DFT results

A slab model of the (100) surface of TiPt<sub>5</sub> (t ≈ 10 Å, outermost Pt atoms replaced with Co) was studied in DFT-PBEsol (remark: doubtful), where its average nearest-neighbor distance ⟨d<sub>NN</sub>⟩ equals 2.547 angstrom, its separation of the outermost nuclei along the surface normal equals 7.448 angstrom and its shortest interatomic distance between a substituted site and the remainder of the film equals 2.488 angstrom. Within DFT-r2SCAN, a (110) slab of Ti<sub>2</sub>NbC [C2/m] (10.3 Å thick film) is found to have an average nearest-neighbor distance ⟨d<sub>NN</sub>⟩ of 2.185 angstrom, a film thickness (nucleus to nucleus) of 9.541 angstrom and a smallest interatomic separation of 2.020 angstrom.